Calculated properties

When the reaction C2H5* → H* + C2H4(g) (β-hydride elimination; the group's β H atom goes to a surface As atom that is bonded to its site) at a threefold atom at the trench's edge and the dimer atom that it bears (In-C2H5 and bare As) on otherwise clean InAs(001)-β2(2×4) (2.96 nm² cell) is calculated with r2SCAN+rVV10, the H–As distance for the bond formed in the reaction, in the product is 1.51 angstrom.